Calculated properties

| compound | functional | F-Si bond length within the adsorbate [Å] | Si-Cl bond length within the adsorbate [Å] |
|---|---|---|---|
| SiClF3 adsorbed on CoSi2(110) exposing both Co and Si atoms | rev-vdW-DF2 | 1.58 | 2.02 |